First-principles data

Crystal, Symmetry, Method, Result
tetragonal TaAlSn2O6, "P4/mmm, tetragonal", GGA-PBE, volume 12 Å³ per atom
tetragonal scandium niobate, "P-4m2, tetragonal", GGA-PBEsol, lattice parameter a 3.482 angstrom; lattice parameter c 5.159 angstrom; mass per unit volume 5.360 g/cc; average nearest-neighbor distance 2.006 angstrom
orthorhombic NiFe3Si8, "Pmmm, orthorhombic", MACE-MPA-0 (machine-learned potential), G_Hill 31.16 GPa; Young's modulus (Voigt–Reuss–Hill average) 87.50 GPa
Hf7NbN8, C2/m, GGA-PBEsol, Hf-site bond length averaged over the 6 nearest neighbours 2.240 angstrom